First-principles data

DFT (PBE) gives the (010) surface plane of PdNiSi2 (Pmc21) (11.7 Å film) a work function of 4.35 eV. DFT (PBE) predicts that CdHgIn2Al2O8 (Pm) has a formation energy of -1.75 eV per atom. PET-MAD-S 1.6 (machine-learned potential) predicts that a neutral Si vacancy (V_Si) in a sheet of SiTe2 (36-atom cell, Te-rich) has a formation energy of 2.06 eV. HSE06@PBE predicts that In2SeS (R3m) has a calculated band gap of 1.04 eV. PBE+D3(BJ) gives Pb substituting for Ga in GaP (P3m1) (1 in 18) (remark: doubtful) a net spin moment of the cell of 0.384 μB and a largest spin moment on one atom of 0.032 μB. DFT (PBE) predicts that a (100) film of AgCuAl (about 8 Å thick, with Ni for the outermost Ag) has a work function of 4.35 eV. PBE+D3(BJ) gives the (001) surface plane of SnGeO4 (P2/c) (10.1 Å film) (remark: doubtful: it includes the strain energy of another functional's geometry) a surface energy of 1.67 J/m². DFT (PBE) gives the (001) surface plane of ScAlO3 (C2/m) (12.8 Å film) a calculated smallest direct gap of 4.018 eV. PET-OMat-S (machine-learned potential) predicts that a neutral Cu vacancy (V_Cu) in Na2Cu2TeO6 (C2/m) (33-atom cell, from the pure elements) has a formation energy of 1.53 eV. DFT (PBEsol) predicts that NaMnP (P4/nmm) has a magnetic moment of 0.42 μB per atom. DFT (LDA) predicts that In incorporated on the Cd sublattice (In_Cd) in CdTe (1 in 16) has a calculated widest gap near the Fermi level of 0.291 eV and a calculated gap between filled and empty levels of 0.000 eV. Measurements on undoped CdTe (β, F-43m) find a band gap of 1.44 eV (300 K). DFT (PBE) gives the (110) surface plane of WMo6 (C2/m) (13.0 Å film) a mean distance to the nearest neighbour of 2.645 Å, a distance between the film's outermost nuclei of 12.01 Å and a shortest distance between two atoms of 2.530 Å.